{"compound": "cubic P4TlY3Zn", "space_group": "P-43m, No. 215", "system": "-0.8% uniaxial strain along [111]", "method": "PBE", "lattice constant a [Å]": 6.476, "ρ_calc [g cm⁻³]": 4.038, "nearest-neighbor distance averaged over all atoms [Å]": 2.636, "minimum distance from Zn to its nearest neighbors [Å]": 2.495, "largest Zn–ligand distance in the first coordination shell [Å]": 2.498, "avg. transverse strain εT [%]": 0.334}
{"compound": "Ba2FeTaO6", "space_group": "P4/mmm", "method": "LDA", "average volume per atom [Å^3/atom]": 12.6}
{"compound": "rhombohedral NiRuSi4", "space_group": "R-3m, No. 166", "system": "at 6 GPa", "method": "PW91", "theoretical bandgap energy [eV]": 0.00}
{"compound": "ordered Sn0.5Ge0.5Se2", "system": "2D sheet", "method": "PET-OMAD-S (machine-learned potential)", "remark": "without LO-TO splitting", "maximum zone-center phonon frequency (no LO-TO splitting) [cm⁻¹]": 271}
{"compound": "trigonal Mo2SSe2Te", "space_group": "P3m1, No. 156", "system": "+1.5% biaxial strain in the (0001) plane, other dimensions held", "method": "MACE-MPA-0+D3(BJ) (machine-learned potential)", "lowest optical-branch frequency at the BZ center (negative for an imaginary mode) [cm⁻¹]": 19.57}
{"compound": "rhombohedral ordered AlP0.25As0.75", "space_group": "R3m, No. 160", "method": "r2SCAN", "theoretical bandgap energy [eV]": 1.73}
{"compound": "Sn3GeO8", "space_group": "P2/m", "method": "PBE+D3(BJ)", "electron band mass [m₀]": 0.29}
{"compound": "orthorhombic As2Ga3Sb", "space_group": "Imm2, No. 44", "system": "-1.5% biaxial strain in the (001) plane", "method": "PET-OMat-S (machine-learned potential)", "average volume per atom [Å^3/atom]": 25.3}
{"compound": "Co6ZrSiGe5", "space_group": "P-6m2", "method": "PET-OMat-S (machine-learned potential)", "K0 [GPa]": 172}
{"compound": "trigonal GeSeSn2Te2", "space_group": "P3m1, No. 156", "system": "+4.5% shear strain between [1-100] and [0001]", "method": "WC", "theoretical Eg (direct) [eV]": 0.256}
{"compound": "B4 magnesium sulfide", "system": "+1.6% biaxial strain in the (0001) plane", "method": "GW (G₀W₀@PBE)", "theoretical Eg (direct) [eV]": 4.885}
{"compound": "tetragonal WSi2", "space_group": "I4/mmm", "method": "PET-OMat-S (machine-learned potential)", "Voigt–Reuss–Hill shear modulus [GPa]": 160.2, "Hill Young's modulus EH [GPa]": 385.4, "relative total energy (P6222 phase taken as zero) [meV/atom]": -66.77, "measured": "shear modulus = 204 GPa, Young's modulus = 468 GPa"}
{"compound": "tetragonal CdLiO4P", "space_group": "I-4, No. 82", "system": "+0.8% biaxial strain in the (110) plane", "method": "PBE", "lattice constant a [Å]": 5.034, "cell length c [Å]": 7.667, "ρ_calc [g cm⁻³]": 3.664, "nearest-neighbor distance averaged over all atoms [Å]": 1.719, "minimum distance from Cd to its nearest neighbors [Å]": 2.230, "largest Cd–ligand distance in the first coordination shell [Å]": 2.232}
{"compound": "monoclinic AgCrMn3O8", "space_group": "C2/m, No. 12", "method": "r2SCAN", "remark": "doubtful: it includes the strain energy of another functional's geometry", "formation energy from the elements [eV per atom]": -1.85}
{"compound": "trigonal CrN3Ti2", "space_group": "P-3m1, No. 164", "system": "on the lattice of Ti2MoN3", "method": "PBEsol", "total magnetic moment per atom [μB per atom]": 0.38}
{"compound": "hexagonal Au6CSi2", "space_group": "P-62m, No. 189", "system": "at 12 GPa", "method": "PBEsol", "volumetric strain [%]": -9.710}
{"compound": "hexagonal Co6GeSiSn", "space_group": "P-6, No. 174", "method": "MACE-MPA-0 (machine-learned potential)", "elastic tensor component C44 [GPa]": 70.35, "Poisson's ratio νH in the Hill approximation": 0.368, "isotropic aggregate VP [km/s]": 5.071, "transverse acoustic velocity vT in polycrystalline form [km/s]": 2.315, "elastic-constant Debye temperature TD [K]": 333.1}
{"compound": "HfZrSiGeTe8", "system": "sheet, +2% uniaxial strain along a shortest lattice vector, other dimensions held", "method": "PBE", "VBM depth below vacuum [eV]": 4.88}
{"compound": "cubic niobium ditelluride", "space_group": "Pa-3, No. 205", "method": "PBEsol", "D(E) averaged from about 0.4 eV below to about 0.4 eV above EF [states/eV per atom]": 1.310}
{"compound": "cubic BaTiO3", "space_group": "Pm-3m", "system": "+0.5% uniaxial strain along [110]", "method": "vdW-DF-C09", "theoretical bandgap energy [eV]": 1.74, "measured": "unstrained BaTiO3 (Pm-3m): band gap = 3.41 eV (thermal gap from high-temperature equilibrium conductivity (above 600 C), conductivity minimum vs PO2)"}
{"compound": "monoclinic O8Ti3V", "space_group": "C2/m, No. 12", "method": "PBEsol", "minimum distance from Ti to its nearest neighbors [Å]": 1.927, "largest Ti–ligand distance in the first coordination shell [Å]": 1.979}
{"compound": "trigonal K3NiO8V2", "space_group": "P-3m1, No. 164", "method": "r2SCAN", "total magnetic moment per atom [μB per atom]": 0.21}
{"compound": "monoclinic PtSSe3V", "space_group": "Pm, No. 6", "method": "LDA", "maximum local spin moment [Bohr magnetons]": 0.864}
{"compound": "1T-chromium ditelluride", "space_group": "P-3m1, No. 164", "method": "LDA", "D(E) averaged from about 0.2 eV below to about 0.2 eV above EF [states/eV per atom]": 0.494, "average Fermi velocity [10⁵ m/s]": 5.124, "spin polarisation in the vicinity of the Fermi level [%]": 57.44, "maximum local spin moment [Bohr magnetons]": 2.327}
{"compound": "orthorhombic O4TaTi", "space_group": "Cmmm, No. 65", "system": "at 2.5 GPa", "method": "SevenNet-l3i5 (machine-learned potential)", "average volume per atom [Å^3/atom]": 11.3}
{"compound": "LaB12Pb", "space_group": "P4/mmm", "method": "MACE-MPA-0 (machine-learned potential)", "elastic tensor component C44 [GPa]": 66.71}
{"compound": "rhombohedral CdCuO2", "space_group": "R3m, No. 160", "method": "WC", "total magnetic moment per atom [μB per atom]": 0.00}
{"compound": "Cs2Mn3N2Se", "space_group": "P6/mmm", "method": "PBE", "remark": "not the ground state; doubtful", "maximum local spin moment [Bohr magnetons]": 3.348}
{"compound": "monoclinic Ge3Ni3PtSi", "space_group": "Pm, No. 6", "system": "-2.4% uniaxial strain along [001], other dimensions held", "method": "PBEsol", "D(E) averaged from about 0.2 eV below to about 0.2 eV above EF [states/eV per atom]": 0.283, "ΔE vs. the undeformed cell [meV/atom]": 5.768, "applied uniaxial stress (σ > 0 for tension) [GPa]": -5.700}
{"compound": "orthorhombic Al3O4", "space_group": "Imma, No. 74", "method": "RPBE", "D(E) averaged from about 0.4 eV below to about 0.4 eV above EF [states/eV per atom]": 0.175}
{"compound": "cubic Li5OP", "space_group": "F-43m, No. 216", "method": "PET-OMat-S (machine-learned potential)", "average volume per atom [Å^3/atom]": 14.7}
{"compound": "tetragonal O2SeSrW", "space_group": "P4/mmm, No. 123", "method": "PET-OMat-S (machine-learned potential)", "lowest optical-branch frequency at the BZ center (negative for an imaginary mode) [cm⁻¹]": -128.9}